[rev-vdW-DF2] reaction MoH2Cp2* + H* → MoHCp2* + H2* on Mo(110) (remark: this method missed its lab check; only an estimate, as no saddle converged): E_act vs. separately adsorbed reactants = 1.66 eV
[RPBE//rev-vdW-DF2] surface step RuCl2(CO)3* + Si* → RuCl(CO)3* + SiCl* on the (0001) face of ruthenium (remark: only an estimate, as no saddle converged; further bonds break past the saddle): E_act vs. separately adsorbed reactants = 0.65 eV